{"compound": "Al3Ga4As7", "space_group": "C2, no. 5", "method": "HSE06", "calculated widest gap near the Fermi level [eV]": 2.065, "calculated gap between filled and empty levels [eV]": 2.065}
{"compound": "CrYLaN4", "space_group": "P21/m, no. 11", "system": "(100)-oriented surface, 10.5 Å film", "method": "r2SCAN", "ionization potential [eV]": 5.4}